First-principles data

Ag$_{3}$BiCd$_{2}$O$_{6}$ [C2/m, monoclinic] | r²SCAN | C$_{44}$ 4.7 GPa | C$_{55}$ 6.5 GPa | C$_{66}$ 32.3 GPa | C$_{15}$ -2.1 GPa | C$_{25}$ -0.4 GPa | C$_{35}$ -5.8 GPa
La$_{4}$Ni$_{3}$Ag [Pmm2, orthorhombic] | r²SCAN | formation energy from the elements -0.24 eV per atom
Ca$_{2}$Ti$_{6}$O$_{11}$N$_{2}$ [Cm, monoclinic] | r²SCAN | first-neighbor distance r(Ti–O) 1.74 Å | first-neighbor distance r(Ti–N) 1.84 Å | first-neighbor distance r(Ca–O) 2.40 Å
RuSi$_{4}$P$_{4}$ [P1, triclinic] | r²SCAN | conduction-band effective mass 0.44 m_e